Simulation summary

compound & symmetry & system & theory & remark & result \\
\hline
wurtzite GaN & P63mc & Sc on Ga's site next to interstitial N, charge 0, spin 1/2, about C1 symmetry, nucleus: N with 1 N at 1.34 Å, 2 Ga at 1.92 to 1.95 Å and 1 Sc at 2.16 Å, part of the defect, 1.34 Å from the atom with the most spin & PBEsol on HSE06 geometries & - & ¹⁴N isotropic hyperfine coupling constant 3.61 MHz; nitrogen-14 anisotropic hyperfine parameter (A∥ − a)/2 12.1 MHz; ¹⁴N quadrupole coupling constant e²qQ/h -3.62 MHz; Voronoi atomic spin population ρ 0.220 electrons \\
wurtzite AlN & P63mc & Ti on Al's site, charge -1, spin 1, about C3v symmetry, nucleus: N with 3 Al at 1.84 Å and 1 Ti at 2.22 Å, 2.22 Å from the atom with the most spin & hybrid DFT (HSE06) & - & ¹⁴N isotropic hyperfine coupling constant -2.57 MHz; nitrogen-14 anisotropic hyperfine parameter (A∥ − a)/2 -0.33 MHz; ¹⁴N quadrupole coupling constant e²qQ/h -0.17 MHz; η_Q 0.00; Voronoi atomic spin population ρ 0.046 electrons; s-orbital spin population in the atom's PAW sphere -0.002 electrons \\
h-BN & P63/mmc & Mg on B's site next to O on N's site, at the measured lattice, charge +1, spin 1/2, about Cs symmetry, nucleus: N with 2 B at 1.42 to 1.43 Å and 1 Mg at 1.95 Å, with the most spin, mean of 2 alike & r²SCAN on HSE06 geometries & in a test radical the isotropic part was over 25% off the all-electron value & ¹⁴N isotropic hyperfine coupling constant 47.7 MHz; nitrogen-14 anisotropic hyperfine parameter (A∥ − a)/2 20.6 MHz \\